Computed values

barium and molybdenum co-doped ZrO2, antipolar orthorhombic phase (Pbca), at 6.25% and 6.25% of cation sites, respectively (zero external stress, random alloy modelled by one Zr28Ba2Mo2O64 SQS) was studied in r2SCAN (remark: not checked against measurements), where its shortest edge of the pseudocubic cell equals 5.101 Å, its middle edge of the pseudocubic cell equals 5.151 Å and its longest edge of the pseudocubic cell equals 5.292 Å.

A chromium dopant on a gallium site in GaN (neutral defect with 3 unpaired electrons) was studied in r2SCAN, where its displacement of Cr from the lattice site equals 0.07 Å.

An ordered monolayer of the phosphonic acid C12H24F3O3P (R-PO(OH)2 → RPO3H* + H*, R = 12,12,12-trifluorododecyl, H* on a surface anion) on uncovered (110) surface of SnO2 with the rutile structure (surface density 3.11 molecules per nm², 2 in each cell) was studied in rev-vdW-DF2 (remark: this kind of calculation missed its lab check; sensitive to the slab's thickness; such tilts were far too large; a proton has passed between the heads, so the equation gives their average form), where its mean tilt of the tails from the surface normal equals 55.5 degrees.

Within LAK on r²SCAN geometries, an O atom (bonded to 1 In and 2 Ga; to 2 In and 1 Ga without the defect; 2.90 Å from the defect) at an O vacancy holding one H (charge -1; as H on metal; the missing O was bonded to 3 In; nearest metals In at 1.8 Å, In at 2.3 Å, In at 2.5 Å, Zn at 2.9 Å and Ga at 3.0 Å) in amorphous indium gallium zinc oxide with an atomic ratio of In:Ga:Zn = 2:3:1 (remark: such values missed their lab check; a learned potential made the glass; metals trap two of the electrons, and in HSE06 such forms are almost never as stable as charge +1) is found to have a quadrupole coupling C_Q of ¹⁷O of 5.04 MHz.

Within HSE06-D3(BJ)//r²SCAN+rVV10 with a CCSD(T) cluster correction, the reaction Cl(g) + H* → HCl(g) (abstraction by a radical) at a surface C atom on H-covered 4H-SiC(000-1) (0.98 nm² cell) (remark: not checked against measurements) is found to have a reaction energy (from the separated reactants to the separated products) of 0.02 eV.

magnesium interstitial in amorphous Ta75Si25 (relaxed from the largest voids, site-averaged) was studied in r2SCAN (remark: this method missed its lab check; a learned potential made the glass; other atoms move most in some hops; single hops understate the barrier to diffusion), where its barrier of the easiest single hop equals 1.04 eV and its solution energy at the easiest hop's saddle (against bulk Mg) equals 3.52 eV.

(111)-oriented polar orthorhombic HfO2 (space group Pca2_1) between short-circuited (0001)-oriented cobalt electrodes (6 cation planes thick, hcp Co strained to fit the film, abrupt single-domain model, polarization counted from cubic fluorite, planes counted from the interface that the polarization points away from) was studied in r²SCAN+rVV10 (remark: not checked against measurements; an electrode reconstructed), where its density of states at the Fermi level in cation plane 1 equals 0.039 per eV per cation, its density of states at the Fermi level in cation plane 2 equals 0.0021 per eV per cation, its density of states at the Fermi level in cation plane 3 equals 0.00013 per eV per cation, its density of states at the Fermi level in cation plane 4 equals 0.00025 per eV per cation, its density of states at the Fermi level in cation plane 5 equals 0.0043 per eV per cation and its density of states at the Fermi level in cation plane 6 equals 0.086 per eV per cation.

Within r²SCAN+rVV10, the reaction O-H* + Mn(EtCp)2 → O-Mn(EtCp)* + EtCpH (first ligand exchange) on hydroxylated monoclinic HfO2(-111), with 2.3 terminal OH and 2.3 bridging OH per nm² (1.31 nm² cell) is found to have a length of the new Mn-O bond in the product of 1.96 Å.

the surface reaction CH3CH(CH3)NCCH3_ads → CH3CH(CH3)NCCH2_ads + H_ads on NiSi(010) terminated by both Ni and Si atoms (axis convention b < a < c) was studied in r²SCAN+rVV10//rev-vdW-DF2 (remark: not checked against measurements), where its reaction energy (each species adsorbed separately) equals -0.10 eV.

gaseous MoOCl2 (name: dichlorooxomolybdenum) was studied in binary-encounter-Bethe (BEB) theory on G0W0 levels//ωB97X-D3(BJ) (remark: not checked against measurements), where its total electron-impact ionization cross section at 10 eV equals 0.0224 Å², its total electron-impact ionization cross section at 12 eV equals 0.239 Å², its total electron-impact ionization cross section at 15 eV equals 1.72 Å², its total electron-impact ionization cross section at 20 eV equals 4.84 Å², its total electron-impact ionization cross section at 30 eV equals 8.86 Å² and its total electron-impact ionization cross section at 50 eV equals 12.1 Å².

Within r²SCAN on HSE06 geometries, Tc on Ti's site in tetragonal SrTiO3 in I4/mcm (charge 0, spin 3/2, about C1 symmetry, nucleus: O with 1 Ti at 1.90 Å, 1 Tc at 2.00 Å and 2 Sr at 2.67 to 2.72 Å, 2.0 Å from the atom with the most spin) (remark: some of the distortion may be the host's own) is found to have a quadrupole coupling eQVzz/h of ¹⁷O of -2.39 MHz and a net spin on the atom (in its Voronoi cell) of 0.079 electrons.

the RuCl4···H2O precursor complex on the gas-phase oxidative-addition pathway to RuH(OH)Cl4 (multiplicity: singlet) was studied in r²SCAN-D4//ωB97X-D3(BJ) (remark: not checked against measurements; a ground state's spin is unsure), where its enthalpy at 298 K relative to the separated reactants equals -55.6 kJ/mol.

A defect pair of a chlorine dopant on a carbon site and a missing silicon atom in 4H-SiC (hk pair with h on the C sublattice and k on the Si sublattice, net magnetic moment 2 μB when the charge is +1 and 1 μB when it is 0) was studied in DD-r²SCAN (remark: the spin is unsure), where its transition level above valence band (+1/0) equals 1.66 eV and its transition level below conduction band (+1/0) equals 1.85 eV.

Within PBEsol ΔSCF on r²SCAN+rVV10 geometries, a C atom (in a molecule with no bond to the surface; bonded to 3 H and O; one of 3 alike) of intact adsorbed SiMe(OMe)3 on silanol-terminated SiO2 (α-cristobalite, (101) face) with 4.9 single ≡Si–OH sites per nm² (surface coverage 0.61 nm⁻²) (remark: not checked against measurements) is found to have a core-level C 1s binding-energy shift (relative to C bonded to 3 H and O in gaseous SiMe(OMe)3) of 0.30 eV.

Within ωB97M-V/C-PCM//B3LYP-D4, HF2⁻ attack on a Ge(OGeH3)2(OH)-OGeH3 cluster representing GeO2 with Ge–O bond rupture in aqueous medium (explicit solvation by 3 further H2O, 1 mol dm⁻³ etchant, by an associative mechanism) (remark: this method missed its lab check) is found to have a Gibbs energy of the reactant complex relative to the separated reactants (25 °C) of 18.2 kJ/mol, a Gibbs energy of the first transition state relative to the separated reactants (Ge-F forms, 25 °C) of 31.6 kJ/mol, a Gibbs energy of the first intermediate relative to the separated reactants (adduct, 25 °C) of 6.5 kJ/mol, a Gibbs energy of the second intermediate relative to the separated reactants (adduct, 25 °C) of 8.8 kJ/mol and a Gibbs energy of the product complex relative to the separated reactants (25 °C) of -8.0 kJ/mol.

a shorted capacitor of wurtzite Al0.67Sc0.33N (0001) on Pt(111) and under Pd(111) (8 cation planes thick, ordered alloy with zigzag chains of the rarer cation, fcc Pt and fcc Pd strained to fit the film, abrupt single-domain model, polarized toward the top interface) was studied in PBEsol with a finer k-mesh on r²SCAN+rVV10 geometries (remark: the same calculation in HSE06 missed its lab check), where its electron barrier (interface that the polarization points away from) equals 1.50 eV, its electron barrier (interface that the polarization points toward) equals 1.50 eV, its hole barrier (interface that the polarization points away from) equals 1.28 eV and its hole barrier (interface that the polarization points toward) equals 1.29 eV.

Within PBEsol on r²SCAN geometries, substitutional Ti on the W site in amorphous Ru46W28N26 (arithmetic mean over sites) (remark: not checked against measurements; a learned potential made the glass; only 2 sites gave a value) is found to have a substitution energy (against bulk Ti and bulk W) of -1.86 eV.

Within HSE06 on r²SCAN geometries, an O atom (bonded to 3 In; 3.58 Å from the defect) at an O vacancy with one H 2.9 Å away (charge -1; as H on metal; the missing O was bonded to 2 In, 1 Ga and 1 Zn; the metals nearest to the vacant site are Ga at 1.6 Å, In at 1.9 Å, Zn at 2.3 Å, In at 2.3 Å and Zn at 3.0 Å) in amorphous indium gallium zinc oxide with an atomic ratio of In:Ga:Zn = 2:1:1 (remark: such values missed their lab check; a learned potential made the glass; it may ionize in a larger cell; metals trap two of the electrons, and in HSE06 such forms are almost never as stable as charge +1) is found to have a quadrupole coupling C_Q of ¹⁷O of 4.35 MHz.

A C atom (in a molecule with no bond to the surface; bonded to 3 H and N; one of 4 alike) of intact adsorbed SiMe2(NMe2)2 on hydroxylated α-Al2O3(0001), with 15.3 bridging OH per nm² (coverage 0.73 per nm²) was studied in PBEsol ΔSCF on r²SCAN+rVV10 geometries (remark: its lab check passed, but had no case like this), where its core-level C 1s binding energy (from the vacuum level of the adsorbate-free surface, calibrated to one measured line) equals 290.20 eV.

Within r²SCAN+rVV10, gold cluster (n = 2) on a bare RuAl(110) substrate (without surface reaction) (remark: this method missed its lab check; the program warned about an electronic state; the slab's magnetism may be an artefact) is found to have an energy of the heaped or upright form less the flat-lying form of 1.75 eV.

An antimony dopant on a scandium site in Al3Sc in #221 (Δμ_i ≤ 0 and vacancy E_f ≥ 0 as the only bounds on the rich limits, no limits from other compounds) was studied in optB86b-vdW on r²SCAN geometries (remark: not checked against measurements), where its solution energy (Al-rich, Sb from bulk Sb) equals 2.22 eV and its solution energy (Sc-rich, Sb from bulk Sb) equals 4.14 eV.

gaseous SiF2BrI (name: bromodifluoroiodosilane) was studied in G0W0@ωB97X-D3(BJ)//ωB97X-D3(BJ) (remark: not checked against measurements), where its binding energy of occupied level 11 (counted from the highest, with levels of like energy grouped) equals 22.2 eV, its binding energy of occupied level 12 (counted from the highest, with levels of like energy grouped) equals 25.2 eV and its binding energy of occupied level 13 (counted from the highest, with levels of like energy grouped) equals 38.1 eV.

The reaction Mg* + 2 F* + Zn(C2H5)2(g) → Mg vacancy + MgF(C2H5)(g) + ZnF(C2H5)(g) at a top Mg atom (originally bonded to 5 F) on (110) MgF2 surface (surface unit cell of 1.58 nm²) was studied in r²SCAN+rVV10 (remark: this method missed its lab check on which materials etch), where its overall reaction energy per atom removed equals 7.11 eV.

Within ωB97M-V/SMD//B3LYP-D4, the aqueous cleavage of the Si-O bond of Si(OH)3-OH by H3PO4 (2 further explicit waters, etchant at 1 mol/L, associative path) (remark: this method missed its lab check) is found to have an electronic energy of the product complex relative to the separated reactants of -51.0 kJ/mol.

Within transition-state theory on RPBE with PBEsol's prefactor, an isolated S adatom on W(211) (remark: the same calculation in r2SCAN+rVV10 missed its lab check on barriers) is found to have a rate per path of hopping in the second easiest direction (25 °C) of 16000 s⁻¹, a rate per path of hopping in the second easiest direction (100 °C) of 910000 s⁻¹, a rate per path of hopping in the second easiest direction (250 °C) of 9.1e+07 s⁻¹ and a rate per path of hopping in the second easiest direction (400 °C) of 1.2e+09 s⁻¹.

Zr in place of one Mo atom in the top plane of the Mo(100) surface was studied in rev-vdW-DF2, where its height of Zr above the clean surface's top atoms equals 0.35 Å, its displacement of Zr from the lattice site equals 0.41 Å, its distance from Zr to the nearest Mo equals 2.86 Å, its Bader charge of Zr equals 0.93 e and its largest displacement of a host atom equals 0.11 Å.

Molybdenum diffusion via vacancies in ZrSi2 in #63 (Zr-site substitution with a V_Zr partner, c < a < b setting, rich conditions bounded by elemental references or zero vacancy formation energy, other phases neglected) was studied in r2SCAN (remark: this method missed its lab check; an upper bound; diffusion in real samples may be far faster), where its activation energy of diffusion with equilibrium vacancies (Zr-rich) equals 7.45 eV and its activation energy of diffusion with equilibrium vacancies (Si-rich) equals 5.87 eV.

Within r2SCAN, lithium interstitial in amorphous TeO2 (charge: +1, configurational average over supercells) (remark: a learned potential made the glass) is found to have a Bader charge of Li (at the start of migration) of 0.90 e, a net spin moment (at the start of migration) of 0.0 μB, a distance from Li to its nearest atom (at the start of migration) of 1.85 Å and a strain energy of the glass (at the start of migration) of 0.78 eV.

Within r2SCAN, diffusion of the pair of substitutional Si and a vacancy on Ni sites along the Σ9 (221)[1-10] symmetric tilt grain boundary in CsCl-type NiAl (remark: not checked against measurements; a path might leave an antisite behind; the defect's lowest form includes an antisite, and might come apart; a lower path may exist) is found to have a migration barrier in the easiest direction minus the bulk's of -0.12 eV and a migration barrier in the easiest direction minus the bulk's, plus the segregation energy of -1.90 eV.

A Mo atom (bonded to O and 4 Cl, and to N of the surface) of intact adsorbed MoOCl4 on bare, unpassivated (100) TiN (surface coverage 0.86 nm⁻²) was studied in r²SCAN on r²SCAN+rVV10 geometries (remark: partly dissociated, with a bond stretched by over 18%; may be in another magnetic state), where its Bader charge of Mo (ground state) equals 1.74 e, its Bader charge of Mo (with the core hole, counting its charge) equals 1.31 e and its adsorbate's gain of Bader electrons with the core hole (which overstates the charge transfer) equals 1.23.

gaseous Si(SiMe3)Cl3 (name: trichloro(trimethylsilyl)silane) was studied in CCSD(T)//ωB97X-D3(BJ) (remark: not checked against measurements), where its adiabatic electron affinity equals 0.37 eV and its anion vertical detachment energy equals 2.54 eV.

A C atom (bonded to 3 F and C; one of 2 alike) of intact adsorbed hexafluoroacetylacetone (enol) on clean Si(100)-p(2×2) with buckled dimers (surface coverage 0.85 nm⁻²) was studied in r²SCAN ΔSCF on r²SCAN+rVV10 geometries (remark: not checked against measurements), where its initial-state part of the C 1s shift (relative to C bonded to 3 F and C in gaseous Hhfac, a mean over 2 such atoms) equals -0.34 eV.